First-principles data

Task: estimate the r2SCAN result for an In atom (neighbours O at 2.05, 2.09, 2.13, 2.16 and 2.27 Å; nearest metal Ga at 2.88 Å; 3.35 Å from the defect) at an O vacancy holding two H (charge +1; as two H on metals; the missing O was bonded to 2 Ga and 2 Zn; nearest metals Ga at 1.8 Å, Zn at 2.1 Å, Ga at 2.7 Å, Zn at 3.0 Å and Zn at 3.6 Å) in underdense amorphous InGaZnO4 of density 5.24 g/cm³ (remark: a learned potential made the glass; the structure isn't a minimum in HSE06; this form is never the stable one in HSE06).
Answer: local s spin magnetization inside the PAW sphere -0.001 electrons, α minus β p-electron population in the atom's PAW sphere -0.002 electrons and d contribution to the atomic spin moment inside the PAW sphere 0.000 electrons